Simulation summary

crystal  case  functional  remark  result
one Ar atom on free-standing graphene with a four-atom hole (one C and its three neighbours)  -  rev-vdW-DF2 on r2SCAN+rVV10 geometries  r2SCAN+rVV10 missed its lab check on the few such cases measured  adsorption energy at the physisorption minimum (negative for binding) -0.097 eV
Si(ads) on the Nb (110) facet  Si at its most stable site, 1.6 atoms/nm²  RPBE on rescaled rev-vdW-DF2 geometries  the same calculation in rev-vdW-DF2 missed its lab check on pure metals  ΔE_ads(Si) with respect to solid Si, exothermic negative -0.46 eV
unpassivated clean InSb(110) surface  reaction P2(g) → P2* (adsorption of a growth species), in-plane supercell area 1.80 nm²  HSE06-D3(BJ)//r2SCAN+rVV10  not checked against measurements  ΔE_ads (negative when energetically favorable) -1.34 eV
atomic B on the Si-terminated C49-TiSi2(021) surface  axes a < c < b, 1.2 B atoms/nm², most stable site  rev-vdW-DF2  this method missed its lab check on pure metals; the real surface would probably be partly covered by its own adatoms  binding energy of B to the surface with respect to gaseous BH3 minus 3/2 H2 (negative when exothermic) -0.78 eV
B(ads) on the Mo (111) facet  B at its most stable site, 1.9 atoms/nm²  BEEF-vdW on rescaled rev-vdW-DF2 geometries  the same calculation in rev-vdW-DF2 missed its lab check on pure metals  binding energy of B to the surface with respect to gaseous BH3 minus 3/2 H2 (negative when exothermic) -0.93 eV
atomic Cl on the Co/Si-terminated CoSi2(110) surface  1.2 Cl atoms/nm², most stable site  r2SCAN+rVV10 on rescaled rev-vdW-DF2 geometries  the same calculation in rev-vdW-DF2 missed its lab check on pure metals  E_ads (Cl, ref. HCl − ½ H2 gas), negative if exothermic -1.16 eV
P/NbSi2(10-12) (Si-terminated surface)  P at its most stable site, 1.0 atoms/nm²  RPBE on rescaled rev-vdW-DF2 geometries  the same calculation in rev-vdW-DF2 missed its lab check on pure metals  binding energy of P to the surface with respect to gaseous PH3 minus 3/2 H2 (negative when exothermic) -1.10 eV
S(ads) on the Ru (10-11) facet  S at its most stable site, 1.5 atoms/nm²  rev-vdW-DF2  this method missed its lab check on pure metals  sulfur chemisorption energy (gas reference: H2S minus H2, exothermic negative) -3.13 eV
bare (111)B face of InAs reconstructed with 2×2 periodicity  reaction GaCH3(g) → GaCH3* (adsorption of a growth species), in-plane supercell area 1.92 nm²  r2SCAN+rVV10  not checked against measurements; includes a rearrangement of the surface  ΔE_ads (negative when energetically favorable) -1.98 eV
adsorbed P atom on Ti5Si3(0001) with mixed Si–Ti termination  P at its most stable site, 2.1 atoms/nm²  BEEF-vdW on rescaled rev-vdW-DF2 geometries  the same calculation in rev-vdW-DF2 missed its lab check on pure metals  binding energy of P to the surface with respect to gaseous PH3 minus 3/2 H2 (negative when exothermic) -1.90 eV
atomic S at the Si-terminated tetragonal WSi2(112) surface  S at its most stable site, 1.2 atoms/nm²  rev-vdW-DF2  this method missed its lab check on pure metals  sulfur chemisorption energy (gas reference: H2S minus H2, exothermic negative) -1.38 eV
S/Al3Ti(110) (Al-terminated surface)  S at its most stable site, 1.4 atoms/nm²  RPBE on rescaled rev-vdW-DF2 geometries  the same calculation in rev-vdW-DF2 missed its lab check on pure metals  sulfur chemisorption energy (gas reference: H2S minus H2, exothermic negative) -1.69 eV